Simulation summary

Bi solute at the Σ5(210)[001] STGB in bcc Mo (0.89 nm² per solute atom) was studied in r²SCAN (remark: not checked against measurements), where its free-surface segregation energy from a substitutional site in bulk Mo (negative if bound) (solute at its most stable site on either fracture surface) equals -4.92 eV.